Computed values

amorphous InGaZnO4 (cooled at 270 K/ps), O atom (bonded to 2 Ga and 1 Zn; to 2 Ga and 2 Zn without the defect; 3.69 Å from the defect) at interstitial H (charge +1; as a hydroxyl; nearest metals Ga at 2.5 Å, Zn at 2.5 Å, Ga at 2.7 Å, Ga at 3.4 Å and In at 3.4 Å) by LAK on r2SCAN geometries (remark: such values missed their lab check; a learned potential made the glass) => nuclear quadrupole coupling constant C_Q of ¹⁷O -4.23 MHz